Calculated properties

According to GGA-PBEsol, Pb<sub>2</sub>HfTiO<sub>6</sub> (P4/mmm) (at 10 GPa) has a unit cell dimension a of 3.969 Å, a c-axis length of 7.859 Å, a volumetric mass density of 9.882 g cm⁻³, an average nearest-neighbor distance of 2.105 Å, a shortest O–neighbor distance in the first coordination shell of 1.885 Å and a longest O bond length in the first coordination shell of 2.044 Å.
According to GGA-PBE, HgZnTe2 (R3m) (+2.4% biaxial strain in the (11-20) plane) has a unit cell dimension a of 4.599 Å, a c-axis length of 22.81 Å, a volumetric mass density of 6.348 g cm⁻³, an average nearest-neighbor distance of 2.759 Å, a shortest Hg–neighbor distance in the first coordination shell of 2.863 Å and a longest Hg bond length in the first coordination shell of 2.896 Å.